Mo₄Cr₂TlO₁₇ (space group P3̄m1) was studied in PBE+U, where its formation energy from the elements equals -1.8 eV/atom.

Within DFT (PBEsol), Ce₂YScO₆ (space group P3m1) (at 2 GPa) is found to have a volume per atom of 13 A^3/atom.